Calculated properties

compound & symmetry & functional & result \\
\hline
KGa3Br8 (potassium gallium bromide) & C2/m, monoclinic & r2SCAN+rVV10 & effective mass of electrons along the crystallographic b axis 0.70 m₀; electron m* at 16° relative to [101] 1.8 m₀; electron m* at 17° relative to [10−1] 5.7 m₀ \\
Cs2Li2HfS4 (cesium lithium hafnium sulfide) & C2/m, monoclinic & r2SCAN & effective mass of electrons along the crystallographic b axis 0.25 m₀; m_e*[001] 0.93 m₀ \\
Cs2LaPuS4 & P2/m & r2SCAN+rVV10 & effective mass of electrons along the crystallographic b axis 3.1 m₀; electron m* at 10° relative to [101] 22 m₀ \\
Na2LiTlCl4 (sodium lithium thallium chloride) & Cmcm, orthorhombic & r2SCAN+rVV10 & m_e*[100] 0.54 m₀; m_e*[001] 2.1 m₀; effective mass of electrons along the crystallographic b axis 9.3 m₀ \\
C20H23N3O7 & P1, triclinic & r2SCAN+rVV10 & effective electron mass at 21° to the a direction 3.5 m₀; electron m* at 8° relative to [10−1] 4.5 m₀ \\
NaIn2PuBr6 (sodium indium plutonium bromide) & R3, rhombohedral & r2SCAN+rVV10 & electron mass m* in the basal (ab) plane 34 m₀; m_e*[001] 21 m₀ \\
Zr2Pt2AlBi intermetallic & I-42d, tetragonal & r2SCAN & electron mass m* in the basal (ab) plane 0.76 m₀; m_e*[001] 1.1 m₀ \\
Rb3Ag2HAs4O14 & P-1, triclinic & r2SCAN & m_e*[100] 0.95 m₀ \\
FrWCl6 (francium tungsten chloride) & C2/c, monoclinic & r2SCAN+U+rVV10 & m_e*[100] 3.0 m₀; effective mass of electrons along the crystallographic b axis 4.6 m₀ \\
C13H11NSSe & P-1, triclinic & r2SCAN+rVV10 & electron m* at 3° relative to [1−11] 3.5 m₀; conduction-band effective mass at 14° to the b direction 23 m₀ \\
Rb2CoPt2Se4 (rubidium cobalt platinum selenide) & C2/m, monoclinic & r2SCAN+rVV10 & electron m* at 2° relative to [10−1] 1.1 m₀; effective mass of electrons along the crystallographic b axis 1.5 m₀; electron m* at 9° relative to [101] 2.2 m₀ \\
NZP-type SrZr4(PO4)6 & - & r2SCAN & electron mass m* in the basal (ab) plane 34 m₀; m_e*[001] 6.2 m₀ \\
C10H13BrN2O4 & P2_1, monoclinic & r2SCAN+rVV10 & effective mass of electrons along the crystallographic b axis 5.6 m₀; m_e*[100] 12 m₀ \\
LiPuO4 & P21/c & r2SCAN & m_e*[001] 2.1 m₀; effective mass of electrons along the crystallographic b axis 3.1 m₀ \\
C15H11BrO3S & P-1, triclinic & r2SCAN+rVV10 & electron effective mass along [1−1−1] 1.9 m₀ \\
C24H26Cr & P-1 & r2SCAN+rVV10 & electron m* at 6° relative to [11−1] 15 m₀; electron m* at 23° relative to [1−11] 47 m₀ \\
KFeVS3 (potassium iron vanadium sulfide) & P2_1/m, monoclinic & r2SCAN & effective mass of electrons along the crystallographic b axis 2.6 m₀; m_e*[001] 6.1 m₀ \\
TaVIr2Ge2 (tantalum vanadium iridium germanide) & Pm, monoclinic & r2SCAN & m_e* (⊥ ab) 0.36 m₀; effective mass of electrons along the crystallographic b axis 0.56 m₀; m_e*[100] 0.58 m₀ \\
K3Sm(PO4)2 & P2_1/m, monoclinic & r2SCAN & effective mass of electrons along the crystallographic b axis 0.61 m₀; electron m* at 15° relative to [101] 1.0 m₀; effective electron mass at 23° to the a direction 1.3 m₀ \\
monoclinic LaNbO4 & - & r2SCAN & m_e*[001] 1.2 m₀; electron effective mass perpendicular to the bc plane 2.2 m₀; effective mass of electrons along the crystallographic b axis 2.7 m₀ \\
K2TlWBr8 (potassium thallium tungsten bromide) & P-1, triclinic & r2SCAN+U+rVV10 & electron effective mass at 9° from the c axis 1.7 m₀; electron effective mass at 26° from the normal to the ac plane 4.8 m₀; electron m* at 22° relative to [1−10] 27 m₀ \\
SrZnS2 & Pnma & r2SCAN & effective mass of electrons along the crystallographic b axis 0.24 m₀; m_e*[001] 1.1 m₀; m_e*[100] 3.1 m₀ \\
Cs3Al2H9 (cesium aluminum hydride) & P6_3/mmc, hexagonal & r2SCAN & electron mass m* in the basal (ab) plane 0.57 m₀; m_e*[001] 0.45 m₀ \\
C21H15BrN2S & P-1, triclinic & r2SCAN+rVV10 & effective mass of electrons along the crystallographic b axis 3.3 m₀; electron m* at 12° relative to [10−1] 34 m₀ \\
C17H14O3S2 & P-1, triclinic & r2SCAN+rVV10 & effective electron mass at 9° to the a direction 3.7 m₀; conduction-band effective mass at 15° to the b direction 5.0 m₀; electron effective mass along a direction 2° from the reciprocal axis c* 34 m₀ \\
KSnBrF2 & P2_1/m, monoclinic & r2SCAN+rVV10 & effective mass of electrons along the crystallographic b axis 0.55 m₀; m_e* (⊥ ab) 0.73 m₀; m_e*[100] 1.4 m₀ \\
C8H24N6NiO4 & P-1, triclinic & r2SCAN+rVV10 & effective electron mass at 20° to the a direction 9.5 m₀; electron m* at 8° relative to [1−1−1] 38 m₀; electron effective mass at 22° from the normal to the ac plane 48 m₀ \\
PH4At & P4/nmm, tetragonal & r2SCAN+rVV10 & electron mass m* in the basal (ab) plane 0.39 m₀; m_e*[001] 0.50 m₀ \\
BiMg2AlO6 (bismuth magnesium aluminum oxide) & R3, rhombohedral & r2SCAN & electron mass m* in the basal (ab) plane 0.50 m₀; m_e*[001] 0.44 m₀ \\
Cs2LiLuAs2 & Ibam & r2SCAN+rVV10 & m_e*[001] 0.39 m₀; m_e*[100] 0.57 m₀; effective mass of electrons along the crystallographic b axis 1.1 m₀ \\
K2TeO4 & Fddd & r2SCAN & effective mass of electrons along the crystallographic b axis 0.65 m₀; m_e*[100] 0.66 m₀; m_e*[001] 0.69 m₀ \\
Cs3Mg2Cl7 (cesium magnesium chloride) & I4/mmm, tetragonal & r2SCAN+rVV10 & electron mass m* in the basal (ab) plane 0.41 m₀; m_e*[001] 0.61 m₀ \\